{"compound": "trigonal MgFe2SnS6", "space_group": "P-3m1, No. 164", "method": "r2SCAN", "heat of formation [eV/atom]": -0.69}
{"compound": "orthorhombic Ba2SnTe3", "space_group": "Imm2, No. 44", "method": "r2SCAN+rVV10", "heat of formation [eV/atom]": -1.46}